Relaxed structures from a DFT study of interstitial H near the interface of SiO2 on relaxed Si0.5Ge0.5(001)

They can include metastable forms and reference structures, such as a clean host or a free molecule. Learned potentials proposed many of the starting structures, and made any amorphous part.

A periodic cell (Ge94H9O144Si178, charge -1), relaxed in HSE06:
425
Lattice="11.1006 11.1006 0 -11.1006 11.1006 0 0.0499 0.6202 30.3851" pbc="T T T"
O -0.514 5.613 0.06
O -0.706 16.68 0.129
O -0.15 11.458 0.327
O -0.13 0.378 0.356
O -5.722 9.186 0.417
O 5.419 9.221 0.433
O 3.573 11.024 0.436
O -7.553 10.962 0.467
Ge -4.453 12.271 0.543
Ge 6.671 12.277 0.527
Ge 1.667 18.42 0.495
Si -4.477 6.295 0.737
Si 4.673 15.898 0.735
Si 0.976 1.494 0.815
Si 4.687 4.819 0.758
Si -1.177 10.273 0.812
Si 9.936 10.295 0.816
Si 0.965 12.56 0.801
Si -4.493 17.423 0.774
Si -1.465 4.553 0.858
Si -1.59 15.57 0.924
Ge 2.426 8.038 1.171
Si -5.236 8.304 1.714
Si 5.85 8.321 1.743
Si -8.377 11.441 1.835
Si 2.716 11.407 1.819
Si 2.891 5.785 1.94
Ge 0.086 8.547 1.877
Ge 5.629 14.035 1.918
Ge -5.466 14.052 1.932
Si 2.842 16.856 1.91
Ge 0.099 19.675 1.938
Ge -0.084 3.096 2.104
Si -2.855 11.278 2.058
Si 8.247 11.284 2.064
Ge -0.126 14.139 2.104
Si -2.854 5.677 2.289
Si -2.909 16.764 2.349
Ge -6.865 7.208 3.233
Si 1.55 9.863 3.241
Si 1.499 4.411 3.326
Ge 4.309 7.158 3.308
Si -4.099 9.743 3.299
Si 7 9.751 3.31
Si -9.56 9.91 3.297
Ge -6.968 12.715 3.306
Ge 4.116 12.696 3.288
Si 1.454 15.476 3.315
Ge -1.484 1.623 3.443
Ge -1.366 7.215 3.356
Ge -1.371 18.29 3.371
Ge -1.48 12.67 3.483
Si 6.977 15.282 3.503
Si -4.143 15.263 3.577
Ge -5.552 11.189 4.638
Ge 5.539 11.19 4.64
Ge 0.054 0.157 4.685
Si 2.802 3.016 4.735
Ge -5.556 5.693 4.707
Ge 0.047 5.741 4.714
Si 2.872 8.533 4.682
Si -8.238 8.552 4.707
Ge 0.079 11.208 4.691
Si 2.788 14.098 4.719
Ge 0.04 16.821 4.725
Ge 5.58 5.669 4.809
Si -2.722 8.544 4.788
Si 8.376 8.537 4.79
Si -2.766 2.943 4.92
Si -2.752 14.017 4.935
Ge 1.45 1.575 6.104
Si -1.356 4.372 6.147
Ge -4.097 7.086 6.11
Ge 1.481 7.144 6.097
Si -6.931 9.9 6.116
Si -1.362 9.916 6.135
Si 4.157 9.888 6.108
Si 9.744 9.912 6.123
Ge 6.942 12.569 6.144
Ge 1.43 12.669 6.103
Si 4.133 15.455 6.117
Ge 1.474 18.234 6.094
Si 4.14 4.341 6.169
Ge -4.155 12.559 6.161
Si -1.357 15.457 6.168
Ge -4.062 18.178 6.156
Ge 0.043 2.984 7.51
Si -2.743 5.696 7.525
Si 2.779 5.705 7.522
Ge -5.515 8.531 7.489
Ge 0.041 8.535 7.508
Ge 5.588 8.534 7.487
Si -8.296 11.249 7.505
Si -2.741 11.212 7.539
Si 8.362 11.223 7.525
Si 2.802 11.252 7.496
Ge -5.544 14.047 7.519
Ge 0.054 14.082 7.525
Ge 5.554 14.065 7.493
Si 2.789 16.805 7.511
Ge 0.047 19.638 7.508
Si -2.718 16.794 7.558
Si -4.106 4.314 8.885
Si 1.439 4.337 8.906
Ge -1.391 7.119 8.903
Ge 4.162 7.12 8.878
Si -9.643 9.889 8.906
Si -4.108 9.869 8.904
Si 1.455 9.89 8.9
Si 6.997 9.874 8.894
Ge -6.954 12.653 8.923
Ge -1.382 12.658 8.895
Ge 4.146 12.663 8.904
Ge 9.718 12.662 8.89
Si -4.101 15.409 8.898
Si 1.449 15.442 8.908
Ge -1.371 18.22 8.921
Ge 4.161 18.22 8.879
Ge 0.009 5.673 10.286
Si -2.775 8.518 10.286
Si 2.807 8.517 10.285
Si 8.33 8.524 10.283
Ge -5.506 11.243 10.296
Ge 0.044 11.25 10.297
Ge 5.598 11.255 10.281
Si -8.306 14.085 10.292
Si -2.734 14.059 10.285
Si 2.802 14.087 10.29
Si 8.362 14.064 10.278
Ge -5.531 16.79 10.261
Ge 0.029 16.778 10.299
Ge 5.571 16.79 10.261
Si 2.808 19.614 10.291
Ge 0.043 22.353 10.295
Si -1.41 9.88 11.637
Si 4.179 9.885 11.647
Si -1.408 20.983 11.638
Si -1.399 4.31 11.68
Ge -4.132 7.101 11.675
Ge 1.445 7.07 11.664
Si -6.923 9.878 11.661
Ge -9.647 12.691 11.703
Ge -4.085 12.673 11.697
Ge 1.456 12.692 11.699
Ge 7.016 12.676 11.693
Si -6.946 15.446 11.662
Si -1.392 15.41 11.679
Si 4.159 15.447 11.664
Ge -4.13 18.202 11.67
Ge 1.455 18.173 11.679
Si -2.778 5.667 13.034
Ge -0.027 8.48 12.986
Si -8.247 11.259 13.033
Si 2.857 11.26 13.027
Si -2.776 16.766 13.028
Ge -0.026 19.582 12.989
Ge 0.028 3.001 13.116
Si 2.78 5.643 13.086
Ge -5.564 8.503 13.084
Ge 5.536 8.506 13.073
Si -2.72 11.235 13.064
Si 8.381 11.238 13.061
Ge -5.499 14.147 13.054
Ge 0.033 14.102 13.116
Ge 5.606 14.148 13.056
Si 2.789 16.743 13.093
Si 1.4 9.881 14.259
Si 1.4 20.981 14.266
Ge -1.388 7.004 14.412
Si -4.069 9.837 14.409
Si 7.031 9.835 14.401
Ge -6.84 12.681 14.424
Ge 4.263 12.68 14.421
Ge -1.386 18.099 14.407
Ge 4.07 7.099 14.469
Ge -1.392 12.673 14.479
Ge 9.708 12.673 14.482
Si -4.156 15.543 14.503
Si 6.945 15.542 14.508
Ge 4.074 18.197 14.479
Si 1.455 4.316 14.563
Si 1.46 15.415 14.563
Si 2.612 8.526 15.731
Si 2.614 19.626 15.737
Si -2.722 8.454 15.77
Ge -5.386 11.235 15.804
Ge 0.095 11.208 15.762
Ge 5.716 11.23 15.799
Si -2.783 14.132 15.808
Si 8.318 14.131 15.812
Si -2.724 19.548 15.758
Ge 0.093 22.307 15.767
Si -8.272 13.966 15.892
Si 2.833 13.964 15.89
Ge 0.045 5.733 15.966
Ge 5.516 5.837 15.954
Ge 0.05 16.832 15.963
Ge 5.52 16.935 15.962
Si -0.915 9.405 16.939
Ge -7.353 10.26 16.864
Ge 3.749 10.258 16.86
Si -0.916 20.492 16.926
Si -9.085 11.951 16.969
Si 2.018 11.95 16.966
Si 0.816 7.752 17.09
Si 7.124 12.654 17.148
Si 0.819 18.847 17.093
Si -3.979 12.662 17.153
Si -6.882 15.36 17.238
Si 4.221 15.356 17.239
Ge -1.282 4.15 17.336
Si -4.148 7.306 17.271
Si 6.953 7.305 17.266
Ge -1.278 15.249 17.328
H -0.294 3.079 17.816
H -0.292 14.176 17.809
O -2.758 12.032 18.082
O 8.349 12.02 18.071
O -3.454 6.194 18.225
O -3.454 17.288 18.214
O -4.732 8.441 18.319
O 6.378 8.437 18.32
H -7.165 9.879 18.326
H 3.938 9.875 18.322
O 3.275 5.072 18.356
Si -5.621 13.733 18.405
Si 5.482 13.726 18.399
O 3.273 16.165 18.357
O -1.322 9.847 18.479
O -1.338 20.916 18.464
O -9.282 11.854 18.629
O 1.82 11.853 18.626
O 1.03 7.66 18.741
O 1.027 18.758 18.747
O -6.789 12.655 18.817
O 4.313 12.653 18.819
Si -2.306 5.448 19.073
Si -2.303 16.545 19.063
Si -2.208 10.994 19.189
Si 8.897 10.976 19.173
O 0.876 5.197 19.52
O 0.869 16.292 19.511
O 2.222 3.012 19.621
Si 2.359 4.59 19.603
O -1.276 6.586 19.62
Si -8.225 12.657 19.556
Si 2.876 12.653 19.556
O 2.22 14.108 19.627
Si 2.352 15.686 19.601
O -1.279 17.686 19.615
Si 0.322 6.686 19.822
Si -4.566 9.084 19.794
Si 6.542 9.081 19.795
O -3.526 10.312 19.839
O 7.578 10.314 19.84
O -4.958 14.214 19.803
O 6.159 14.21 19.789
Si 0.318 17.78 19.824
O -6.011 9.612 20.329
O 5.096 9.609 20.327
O 9.861 11.714 20.261
O -1.272 11.751 20.29
O -3.015 4.764 20.369
O -3.009 15.855 20.356
O -4.058 7.97 20.872
O 7.055 7.975 20.877
Si -4.445 15.302 20.859
Si 6.648 15.299 20.856
O -5.554 16.472 20.932
O 5.527 16.461 20.917
O 2.967 5.014 21.026
O -7.966 12.136 21.047
O 3.134 12.128 21.046
O 2.949 16.121 21.025
O 3.895 7.422 21.123
O 3.889 18.524 21.127
O 0.663 7.135 21.33
O 0.656 18.213 21.339
Si 4.175 5.9 21.582
Si -6.795 8.917 21.573
Si 4.313 8.914 21.571
Si 4.164 16.999 21.579
Si 10.402 11.342 21.745
Si -0.712 11.388 21.771
O -8.091 9.745 22.032
O 3.012 9.735 22.026
O -1.202 9.874 22.006
O -10.208 11.421 22.049
O 0.888 11.398 22.027
O -1.137 20.911 21.975
Si -8.608 11.271 22.238
Si 2.485 11.258 22.229
O 6.781 14.546 22.265
O -4.293 14.558 22.272
Si -4.291 7.963 22.476
Si 6.827 7.98 22.483
O -5.69 8.748 22.767
O 5.417 8.75 22.767
O 9.639 12.265 22.808
O -1.382 12.372 22.847
Si 0.513 6.883 22.915
Si 0.519 17.975 22.927
O -4.329 6.455 23.031
O -4.292 17.577 23.049
O -0.109 5.435 23.248
O 4.155 5.774 23.191
O 4.149 16.864 23.188
O -3.108 8.666 23.267
O 8.002 8.714 23.263
O -0.103 16.534 23.291
Si -1.553 20.191 23.349
Si -1.578 9.094 23.356
O -0.514 7.928 23.56
O -0.517 19.006 23.581
O 1.928 7.042 23.659
O 3.01 11.746 23.675
O -8.067 11.762 23.679
O 1.938 18.152 23.661
Si -4.611 14.149 23.796
Si 6.461 14.129 23.786
O -1.511 3.443 23.908
O -6.006 13.364 23.928
O 5.054 13.368 23.916
Si 9.153 13.029 24.131
Si -1.893 13.07 24.204
O -1.404 14.578 24.164
O 7.548 13.036 24.267
O -3.502 13.083 24.275
Si -1.1 4.898 24.401
Si 3.173 6.309 24.365
Si 3.177 17.406 24.366
Si -3.993 5.9 24.518
Si -1.049 16.082 24.522
Si -3.986 17.023 24.544
O -2.389 5.843 24.62
O -1.533 10.021 24.637
O -1.476 21.128 24.623
Si -7.106 12.516 24.748
Si 3.964 12.509 24.741
O -4.588 15.521 24.673
O 6.509 15.499 24.669
O -2.386 16.969 24.687
O 2.717 5.05 25.245
O 2.712 16.147 25.243
O 3.921 7.382 25.301
O 3.939 18.465 25.31
O -1.329 12.38 25.549
O 9.767 12.406 25.495
O -8.011 13.578 25.546
O 3.053 13.569 25.533
O -4.591 6.947 25.604
O 6.489 6.969 25.615
O -0.372 4.769 25.818
O -6.429 11.512 25.839
O 4.645 11.52 25.838
Si -0.985 10.84 25.873
Si 10.148 10.874 25.853
O -0.269 16.168 25.922
O 0.616 10.641 26.015
O 0.651 21.814 26.004
Si 3.115 3.898 26.294
Si -5.921 7.548 26.333
Si 5.151 7.569 26.335
Si 3.101 14.986 26.283
O -5.856 9.111 26.76
O 5.208 9.13 26.758
O -6.561 15.284 26.991
O 4.528 15.268 26.98
Si -6.612 10.509 27.115
Si 4.461 10.529 27.124
O -1.694 10.296 27.218
O 9.472 10.298 27.208
O -8.203 10.259 27.282
O 2.869 10.31 27.323
Si -0.658 4.856 27.393
Si -9.658 10.91 27.406
Si 1.383 10.892 27.424
O 2.064 3.873 27.49
O 2.063 14.949 27.486
Si -0.541 16.127 27.506
O -2.164 5.372 27.713
O 4.929 6.692 27.671
O -9.676 12.475 27.729
O 1.289 12.467 27.712
O 4.971 17.765 27.669
O -2.04 16.646 27.838
O 0.349 5.97 27.962
O -0.365 3.401 28.071
O -0.357 14.611 28.082
Si -5.987 16.253 28.148
Si 5.082 16.221 28.158
O 0.523 17.144 28.193
Si 1.147 2.843 28.301
Si 1.113 13.947 28.296
O -4.44 15.813 28.291
O 6.594 15.711 28.404
O -6.106 11.121 28.543
O 5.012 11.136 28.535
O -1.052 8.086 28.64
Si -1.023 9.691 28.562
O 0.552 10.115 28.568
Si -0.954 20.82 28.565
O 0.615 21.255 28.567
O -0.917 19.223 28.722
Si -3.184 5.332 28.968
Si -3.162 16.497 28.991
Si 0.087 7.031 29.148
H 1.352 7.676 29.409
Si 0.127 18.159 29.395
O 4.382 5.006 29.577
O -3.682 6.754 29.615
O 4.295 16.121 29.565
H -3.687 13.403 29.684
H 7.475 13.423 29.697
O -3.678 17.896 29.664
O 1.564 2.858 29.849
O -1.806 10.319 29.816
O 9.341 10.353 29.804
O 1.548 13.938 29.839
H 2.728 8.714 30.022
O -2.427 4.482 30.132
Si -6.045 11.261 30.187
Si 5.074 11.277 30.178
O -2.542 15.547 30.164
H 2.752 20.032 30.347
